DFT results

compound, case, functional, remark, result
bare W(110), "reaction MoCl5 → MoCl4* + Cl* at a full inhibitor layer of bis(dimethylamino)dimethylsilane (bound by SiMe2(NMe2)2 → SiC4H12N* + C2H6N*; 1.3 per nm²), less one molecule per cell,, 1.48 nm² cell", rev-vdW-DF2//r2SCAN+rVV10, not checked against measurements, "ETS − E(separated reactants) -5.66 eV; Ea from the adsorbed state 0.42 eV; ΔETS = ETS(with inhibitor) − ETS(without inhibitor), best site on each surface 0.48 eV; reaction energy to the adsorbed products, relative to the separated reactants -5.95 eV"
a-Al₂O₃ slab with 7.2 surface OH per nm², "reaction O-[C3H9Si]* + MoO2Cl2 → O-MoOCl2(O[C3H9Si])* at a full inhibitor layer of (dimethylamino)trimethylsilane (bound by SiMe3(NMe2) + H* → SiC3H9* + C2H7N; 2.7 per nm²), less one molecule per cell,, A = 1.11 nm² per cell", optB88-vdW//r2SCAN+rVV10, "not checked against measurements; from a constrained structure, not a true saddle; one patch of a glass that a learned potential made; the slab has a lower form", ETS − E(separated reactants) 0.16 eV; Ea from the adsorbed state 1.64 eV
a-SiO₂ slab with 4.1 surface OH per nm², "reaction [C11H19O2]* + RuO4 → [C11H19O2]O2RuO2* at a full inhibitor layer of 2,2,6,6-tetramethyl-3,5-heptanedione (enol) (bound by Hthd + OH* → C11H19O2* + H2O; 1.4 per nm²), A = 1.45 nm² per cell", optB88-vdW//r2SCAN+rVV10, not checked against measurements; one patch of a glass that a learned potential made; the reference layer relaxed to a lower form; the slab has a lower form, "ETS − E(separated reactants) 0.03 eV; Ea from the adsorbed state 0.57 eV; reaction energy to the adsorbed products, relative to the separated reactants -1.02 eV"
porous organosilicate glass (SiCOH) with two methyl groups to three Si (modelled as Si27C18O45H54), "reaction Si-CH3 + H2 → Si-H + CH4 of one molecule with one Si-CH3 bond, at one 1.84 Å bond picked as typical, with the attacked Si bonded to 3 O and 1 C, and the leaving C to 3 H and 1 Si at angles of 111°, 111° and 111° to the bond", r2SCAN on r2SCAN+rVV10 geometries, "barely checked against measurements; the glass is a bond-switching model; other bonds change too; probably about 0.2 eV too low, to judge by coupled cluster on molecules", transition state energy ETS (referenced to the free gas and pristine glass) 3.08 eV; reaction barrier measured from the molecule's most stable state beside the bond 3.09 eV